Computed values

Task: estimate the PBEsol result for Ti_Mo^× in CuMoTiZr (F-43m, no. 216) (periodic cell with 32 atoms).
Answer: D(E) averaged from about 0.4 eV below to about 0.4 eV above EF 0.822 states/eV per atom

Task: estimate the PBEsol+DMFT result for HfFePtAl (F-43m).
Answer: largest persistent d-electron local moment in the paramagnet 1.179 Bohr magnetons, largest instantaneous d-electron local moment 1.932 Bohr magnetons and quasiparticle mass renormalisation 3.153